Computed values

DD-RSH-CAM run on SnS2 (R-3m), Al on Sn's site, site 6c at 0 0 0.44 finished: E(+/0) - E_VBM = 0.85 eV, E_CBM - E(+/0) = 1.80 eV, E(0/-) - E_VBM = 0.88 eV, E_CBM - E(0/-) = 1.77 eV